Calculated properties

According to r2SCAN+rVV10, Li$_{3}$PaV$_{2}$Te$_{6}$ (space group C2/m, No. 12) has an abs(m$_{spin}$) on V (SOC) of 2.51 μ_B.